DFT results

r2SCAN's harmonic phonons, and in part a learned potential's expansion of a structure that it relaxed and DFT didn't predicts that wurtzite zinc monoxide (space group P6_3mc) has a zero-point correction to E_g calculated with r2SCAN phonons of -228 meV, a zero-point plus thermal band-gap renormalisation at 300 K (r²SCAN phonons) of -301 meV and a band gap temperature coefficient near 300 K (r2SCAN phonons) of -0.402 meV/K.

r2SCAN's harmonic phonons, and in part a learned potential's expansion of a structure that it relaxed and DFT didn't gives Al4B6O15 (space group R3) a zero-point correction to E_g calculated with r2SCAN phonons of -1003 meV, a zero-point plus thermal band-gap renormalisation at 300 K (r²SCAN phonons) of -1097 meV and a band gap temperature coefficient near 300 K (r2SCAN phonons) of -0.686 meV/K.